First-principles data

[RPBE] W_Al substitutional defect at the coincidence interface between Al3Sc(111) and O-terminated SiO2(0001) (α-quartz), interfacial solute density of one atom per 0.87 nm², 3:4 surface cells in coincidence at 30°, SiO2 side strained by 1.7% and 1.7% (remark: the same calculation in r2SCAN missed its lab check; an idealized interface, with no sites tried inside the SiO2; the partner has distorted; a lower structure may exist; the conductor would break within itself first; the fracture surfaces are metastable; the bare oxygen-rich face may have a lower form): Rice-Wang embrittlement energy per solute atom, signed negative for embrittlers and positive for cohesion enhancers, solute ending up on the Al3Sc fracture surface = 0.25 eV
[RPBE] Ir at the Σ3 (112)[1-10] symmetric tilt grain boundary of bcc Mo, 1 solute atom per 0.73 nm² (remark: only its sign in r2SCAN was checked against measurements): Rice-Wang strengthening energy per solute atom (positive = strengthening, negative = embrittling), solute in its most stable site on either fracture surface = -0.36 eV
[DFT (PBEsol)] Nb atom at the [1-100]-axis symmetric tilt grain boundary on the (11-21) plane of hcp Ru, 1 solute atom per 0.84 nm² (remark: only its sign in r2SCAN was checked against measurements): Rice-Wang strengthening energy per solute atom (positive = strengthening, negative = embrittling), solute in its most stable site on either fracture surface = -0.48 eV
[DFT (PBEsol)] Mg substituting for Cu at the coincidence interface of Al-terminated θ-CuAl2(001) with TiN(001), interfacial solute density of one atom per 0.72 nm², 1:4 surface cells in coincidence at 0°, TiN side strained by 0.3% and 0.3% (remark: the same calculation in r2SCAN missed its lab check; an idealized interface, with no sites tried inside the TiN): Rice-Wang embrittlement energy per solute atom, signed negative for embrittlers and positive for cohesion enhancers, solute ending up on the CuAl2 fracture surface = -0.38 eV
[RPBE] Ni occupying Al sites at the (211) twin boundary of θ-CuAl2, 1 solute atom per 0.74 nm² (remark: not checked against measurements): Rice-Wang strengthening energy per solute atom (positive = strengthening, negative = embrittling), solute in its most stable site on either fracture surface = -0.06 eV
[RPBE] Mn substituting for Mo at the coincidence interface of tetragonal MoSi2(110) with Ti(0001), one solute atom per 0.71 nm², matched at 4:9 surface cells, rotated by 0.1°, Ti strained by 2.8% and 2.5% (remark: the same calculation in r2SCAN missed its lab check; an idealized interface, with no sites tried inside the Ti; the conductor would break within itself first): Rice-Wang embrittlement energy per solute atom, signed negative for embrittlers and positive for cohesion enhancers, solute ending up on the MoSi2 fracture surface = -0.16 eV
[RPBE] Ta solute at the Σ5(210)[001] STGB in bcc W, 1 solute atom per 0.90 nm² (remark: only its sign in r2SCAN was checked against measurements): change in ideal work of separation per segregant atom, Rice-Wang thermodynamic model, segregant remaining at its as-fractured site (negative if embrittling) = 0.10 eV
[DFT (PBEsol)] interstitial F at the coincidence interface of Al3Sc(111) with N-terminated WC-type TaN(0001), interfacial solute density of one atom per 0.87 nm², 1:4 surface cells in coincidence at 0°, TaN side strained by -1.6% and -1.6% (remark: the same calculation in r2SCAN missed its lab check; an idealized interface, with no sites tried inside the TaN; the fracture surfaces are metastable; the conductor would break within itself first): Rice-Wang embrittlement energy per solute atom, signed negative for embrittlers and positive for cohesion enhancers, solute ending up on the Al3Sc fracture surface = -1.50 eV
[RPBE] Sn substitution for Ti at the (113) TB of C54 TiSi2, A = 0.72 nm² per solute, unit cell set with c > b > a (remark: not checked against measurements; the fracture surfaces are metastable): Rice-Wang strengthening energy per solute atom (positive = strengthening, negative = embrittling), solute in its most stable site on either fracture surface = -2.45 eV
[RPBE] manganese substituting for cobalt at the coincidence interface between Si-terminated CoSi2(111) and Ru(0001), area per solute 0.86 nm², surface cell ratio 7:13, relative rotation 5.2°, residual Ru strain 2% / 2% (remark: the same calculation in r2SCAN missed its lab check; an idealized interface, with no sites tried inside the Ru; the conductor would break within itself first): Rice-Wang embrittlement energy per solute atom, signed negative for embrittlers and positive for cohesion enhancers, solute ending up on the CoSi2 fracture surface = 0.62 eV
[DFT (PBEsol)] Si at the coincidence boundary between Ir (111) and TiN (001), interfacial solute density of one atom per 1.02 nm², 16:11 surface cells in coincidence at 4.3°, TiN side strained by 3.6% and 0.3% (remark: the same calculation in r2SCAN missed its lab check; an idealized interface, with no sites tried inside the TiN): Rice-Wang embrittlement energy per solute atom, signed negative for embrittlers and positive for cohesion enhancers, solute ending up on the TiN fracture surface = 1.86 eV
[RPBE] Ni at the Σ3 (112)[1-10] symmetric tilt grain boundary in fcc Al, one solute atom per 0.78 nm² (remark: only its sign in r2SCAN was checked against measurements; may depend on the cell's size): Rice-Wang strengthening energy per solute atom (positive = strengthening, negative = embrittling), solute in its most stable site on either fracture surface = 0.50 eV
[RPBE] Sb substituting for Si at the coincidence interface of tetragonal MoSi2(110) with N-terminated WC-type TaN(0001), interfacial solute density of one atom per 0.71 nm², 4:9 surface cells in coincidence at 0.1°, TaN side strained by 2.8% and 2.5% (remark: the same calculation in r2SCAN missed its lab check; an idealized interface, with no sites tried inside the TaN; the fracture surfaces are metastable): Rice-Wang embrittlement energy per solute atom, signed negative for embrittlers and positive for cohesion enhancers, solute ending up on the TaN fracture surface = -1.05 eV
[RPBE] Sb at the Cu(111)/Ru(0001) coincidence interface, area per solute 0.72 nm², surface cell ratio 13:12, relative rotation 16.1°, residual Ru strain -2.7% / -2.7% (remark: the same calculation in r2SCAN missed its lab check; an idealized interface, with no sites tried inside the Ru; the conductor would break within itself first): change in Griffith work of interfacial separation per solute atom (Rice-Wang, negative if embrittling), solute on the ruthenium fracture surface = -1.64 eV
[RPBE] Zn at the Mo(110)/TiN(111) coincidence interface with N-terminated TiN, interfacial solute density of one atom per 0.98 nm², 14:13 surface cells in coincidence at 0.8°, TiN side strained by 0.2% and -2.7% (remark: the same calculation in r2SCAN missed its lab check; an idealized interface, with no sites tried inside the TiN; the fracture surfaces are metastable): change in Griffith work of interfacial separation per solute atom (Rice-Wang, negative if embrittling), solute on the molybdenum fracture surface = -1.28 eV
[DFT (PBEsol)] Nb at a Σ = 5 (001) twist boundary in fcc Rh, 1 solute atom per 0.72 nm² (remark: only its sign in r2SCAN was checked against measurements): Rice-Wang strengthening energy per solute atom (positive = strengthening, negative = embrittling), solute in its most stable site on either fracture surface = -0.19 eV